We ran PET-OMat-S (machine-learned potential) on Sr3Zr3In2N2 in P-4m2 (+1.2% biaxial strain in the (001) plane) and found that its energy relative to the unstrained cell is 2.657 meV/atom and its mean in-plane stress, positive in tension is 1.518 GPa. We ran GGA-PBE on a sheet of Cd2PCl (uniaxially strained in-plane by +2.4%, normal to a shortest lattice vector, remaining dimensions unchanged) and found that its energy relative to the unstrained cell is 2.450 meV/atom and its uniaxial stress, positive in tension is 1.017 N/m.